First-principles data

Within DFT (r2SCAN), Ga4Sc3 (Immm) is found to have a 44 component of the elastic stiffness tensor in Voigt notation of 68.4 GPa, a 55 component of the elastic stiffness tensor in Voigt notation of 55.5 GPa and a 66 component of the elastic stiffness tensor in Voigt notation of 90.1 GPa. Within r2SCAN shifted to the HSE06 gap, AgTeOF3 (P42/n) is found to have a RI at 589 nm (polarization ⊥ c) of 1.83 and a refractive index nc at 589 nm of 1.86. PdLa2Ge3 (Imm2) was studied in DFT (r2SCAN), where its Im ε_inter at ħω = 0.5 eV equals 29, its Im ε_inter at ħω = 0.75 eV equals 21, its Im ε_inter at ħω = 1 eV equals 26, its Im ε_inter at ħω = 1.25 eV equals 27, its Im ε_inter at ħω = 1.5 eV equals 20 and its Im ε_inter at ħω = 2 eV equals 17. Within DFT (r2SCAN), Sn4PtCo2 (R-3m) is found to have a Bader volume averaged over Co sites of 14.2 Å3, a Bader volume averaged over Pt sites of 22.9 Å3 and a Bader volume averaged over Sn sites of 20.2 Å3. Within DFT (r2SCAN), ordered SrPd2Ge0.5Si1.5 (P-4m2) is found to have a width of the energy range where the principal components of Re ε differ in sign of 0.00 eV and a mean imaginary part of the interband dielectric function from 800 to 2500 nm of 39. Sn2AlLa2 (Immm) was studied in DFT (r2SCAN), where its absolute value of eQV_zz/h at the aluminum nucleus equals 7.03 MHz, its highest zero-field quadrupole resonance frequency of the Al nuclei equals 2.01 MHz, its electric field gradient Vzz at Sn equals -19.9 ×10²¹ V/m² and its (Vxx − Vyy)/Vzz at the Sn site equals 0.93. GaAgGeO4 (I-4) was studied in DFT (r2SCAN), where its Ge 4s PDOS per atom integrated over occupied states equals 0.5, its germanium 4s band centre (filled states only, valence band top at zero) equals -7.97 eV, its Ge 4p PDOS per atom integrated over occupied states equals 1.0, its germanium 4p band centre (filled states only, valence band top at zero) equals -4.84 eV, its O 2p PDOS per atom integrated over occupied states equals 5.0 and its oxygen 2p band centre (filled states only, valence band top at zero) equals -3.31 eV. Within r2SCAN+U, Cu2Sc2Ge4O13 (P21/m) is found to have a site-averaged Cu spin moment (incl. induced contributions) of 1 μ_B.